DFT results

Task: estimate the MACE-MPA-0 (machine-learned potential) result for ordered NbS0.5Se0.5Te (P3m1) (ordered P3m1 structure with 31% unlike-atom pairs) (remark: doubtful: it includes the strain energy of another functional's geometry).
Answer: relative energy vs. the P3m1 ordering with 8% heteroatomic pairs -0.235 meV per atom